According to r²SCAN molecular dynamics, the recoil ejection of MoBr2 from the surface of initially clean Mo(110) with 7.2 Br atoms added per nm² (MoBr$_{2}$ kicked as a unit along the outward surface normal, shared ligands included, bound by 10 Mo-Mo and 4 Br-Mo bonds, Mo 2.08 Å below the topmost atom, 0.84 nm² supercell, T = 0 K, one 9.642 eV recoil trajectory) has a pull-back force on MoBr$_{2}$ at 21.74 fs of 3.41 eV/Å, a pull-back force on MoBr$_{2}$ at 43.38 fs of 4.25 eV/Å, a pull-back force on MoBr$_{2}$ at 67.98 fs of 3.09 eV/Å, a pull-back force on MoBr$_{2}$ at 95.99 fs of 2.67 eV/Å, a pull-back force on MoBr$_{2}$ at 130.53 fs of 2.18 eV/Å and a pull-back force on MoBr$_{2}$ at 178.53 fs of 1.56 eV/Å.